DFT results

compound	system	theory	remark	energy difference between substitutional Ti and the most stable state of Ti there [eV]	energy difference between the substitutional Ti–vacancy pair on Rh sites and the most stable state of Ti there [eV]
Ti diffusion along the coincidence interface of Rh(111) with Si-terminated 3C-SiC(111)	matched at 4:3 surface cells, rotated by 30°, SiC strained by 0.7% and 0.7%	PBEsol	the same calculation in r2SCAN missed its lab check; an idealized interface	0.00	1.49